First-principles data

Task: estimate the r²SCAN+rVV10 result for KNaWS4 [P21/m].
Answer: calculated band gap E$_{g}$ 1.98 eV

Task: estimate the HSE result for Tl$_{2}$NiCl$_{2}$F$_{2}$ [C2/m].
Answer: calculated band gap E$_{g}$ 4.05 eV

Q: What does r²SCAN give for MgIn$_{2}$Ga$_{2}$ [P4/mbm]?
A: The calculated band gap E$_{g}$ is 0.00 eV.

Task: estimate the HSE result for Sc$_{2}$VMoO$_{6}$ [R3].
Answer: calculated band gap E$_{g}$ 2.59 eV

Q: What does HSE give for NiCo$_{4}$S$_{8}$ [F$\bar{4}$3m]?
A: The calculated band gap E$_{g}$ is 0.00 eV.

Q: What does HSE give for Li$_{2}$FeTeO$_{6}$ [P1]?
A: The calculated band gap E$_{g}$ is 1.47 eV.

Q: What does r²SCAN+U+rVV10 give for CsNaWBr6 [P-31c]?
A: The calculated band gap E$_{g}$ is 1.41 eV.

Task: estimate the r²SCAN+U result for CsLiUI$_{6}$ [P$\bar{3}$1c].
Answer: calculated band gap E$_{g}$ 1.55 eV

Q: What does HSE give for PbNi(SO$_{4}$)$_{2}$ [C2/m]?
A: The calculated band gap E$_{g}$ is 5.55 eV.

Task: estimate the HSE result for Sr$_{2}$V$_{3}$O$_{9}$ [P2$_{1}$/c].
Answer: calculated band gap E$_{g}$ 3.10 eV

Q: What does HSE give for La3NSe3 [Pnma]?
A: The calculated band gap E$_{g}$ is 1.86 eV.

Task: estimate the HSE result for C$_{10}$H$_{11}$N$_{3}$OS [P$\bar{1}$].
Answer: calculated band gap E$_{g}$ 3.66 eV

Q: What does r²SCAN+rVV10 give for Na6MgBr8 [Fm-3m]?
A: The calculated band gap E$_{g}$ is 5.03 eV.

Q: What does r²SCAN give for Ni$_{4}$Sn$_{3}$Sb [Pmm2]?
A: The calculated band gap E$_{g}$ is 0.00 eV.

Task: estimate the r²SCAN+U result for Pu$_{7}$O$_{12}$ [R$\bar{3}$].
Answer: calculated band gap E$_{g}$ 0.00 eV

Q: What does HSE give for LaMoO$_{4}$F [C2/m]?
A: The calculated band gap E$_{g}$ is 5.32 eV.

Task: estimate the HSE result for monoclinic Na$_{3}$YCl$_{6}$.
Answer: calculated band gap E$_{g}$ 6.66 eV

Task: estimate the HSE result for ordered Sr$_{1.25}$Ca$_{0.75}$MnFeO$_{6}$ [Cm].
Answer: calculated band gap E$_{g}$ 0.00 eV

Task: estimate the HSE result for Ni$_{6}$GeSe$_{2}$ [I4mm].
Answer: calculated band gap E$_{g}$ 0.00 eV

Q: What does HSE give for MgAl$_{2}$O$_{4}$ [Imma]?
A: The calculated band gap E$_{g}$ is 6.64 eV.

Task: estimate the HSE result for Ag2Cr2O7 [P-1].
Answer: calculated band gap E$_{g}$ 2.49 eV

Q: What does HSE give for La$_{4}$Bi$_{2}$O$_{9}$ [P1]?
A: The calculated band gap E$_{g}$ is 3.61 eV.

Task: estimate the HSE result for KLiYF$_{5}$ [P2$_{1}$/c].
Answer: calculated band gap E$_{g}$ 9.56 eV

Q: What does HSE give for Tl$_{2}$Zn(SO$_{4}$)$_{2}$·6H$_{2}$O [P2$_{1}$/c]?
A: The calculated band gap E$_{g}$ is 6.07 eV.